r2SCAN predicts that SrYSi₃ [Cmcm] has a width of hyperbolic range of 0.00 eV and a mean interband ε2 from 800 to 2500 nm of 34.